DFT results

## overall reaction Mo(PF3)6(g) + 9 N2H4(g) → Mo(s) + 9 N2(g) + 6 PH3(g) + 18 HF(g)
RPBE//rev-vdW-DF2 results
remark: this method missed its lab check, putting depositions too far uphill
reaction energy from total electronic energies: 4.31 eV
Gibbs free energy change at 200 °C for gaseous reactants and products each at 1 bar: -15.09 eV
Gibbs free energy change at 300 °C for gaseous reactants and products each at 1 bar: -18.45 eV
Gibbs free energy change at 400 °C for gaseous reactants and products each at 1 bar: -21.84 eV

## reaction Ru(dmbd)(CO)3(g) + 15 O3(g) → Ru(s) + 9 CO2(g) + 5 H2(g) + 15 O2(g), dmbd: 2,3-dimethylbutadiene
r²SCAN+rVV10//rev-vdW-DF2 results
remark: this method missed its lab check, putting depositions too far uphill
reaction energy from total electronic energies: -56.06 eV
Gibbs free energy change at 200 °C for gaseous reactants and products each at 1 bar: -64.82 eV
Gibbs free energy change at 300 °C for gaseous reactants and products each at 1 bar: -66.52 eV
Gibbs free energy change at 400 °C for gaseous reactants and products each at 1 bar: -68.19 eV